{"compound": "Sr2AlGeP(010) slab", "space_group": "P2_1/m", "system": "t_film = 16.9 Å", "method": "r²SCAN+SOC", "remark": "doubtful: it includes the strain energy of another functional's geometry", "surface energy [J/m²]": 0.9}
{"compound": "ZnHfN2(110) slab", "space_group": "I-42d", "system": "t_film = 6.6 Å", "method": "MACE-MPA-0 (machine-learned potential)", "surface energy [J/m²]": 1.6}
{"compound": "Sc4RuPd3(110) slab", "space_group": "P4/mmm", "system": "t_film = 11.3 Å", "method": "DFT-PBEsol", "surface energy [J/m²]": 1.6}
{"compound": "Rh5Zn4Si", "space_group": "P4/mmm", "system": "(101) surface, 8.7 Å film", "method": "N12", "remark": "doubtful: it includes the strain energy of another functional's geometry", "surface energy [J/m²]": 2.2}
{"compound": "Ru2CoAl2(001) slab", "space_group": "I4/mmm", "system": "t_film = 7.0 Å", "method": "DFT (LDA)", "surface energy [J/m²]": 1.5}
{"compound": "Nb6MoRu(100) slab", "space_group": "I4/mmm", "system": "t_film = 11.3 Å", "method": "SevenNet-0 (machine-learned potential)", "surface energy [J/m²]": 2.3}
{"compound": "cubic double perovskite barium holmium tantalate(110) slab", "system": "t_film = 11.9 Å", "method": "DFT-PBEsol", "remark": "doubtful: the run may have ended in a false, metastable or unconverged electronic or spin state", "surface energy [J/m²]": 1.4}
{"compound": "WMo2Ge4Si2", "space_group": "Fmm2", "system": "(110) surface, 8.0 Å film", "method": "r²SCAN+SOC", "remark": "doubtful: it includes the strain energy of another functional's geometry", "surface energy [J/m²]": 2.0}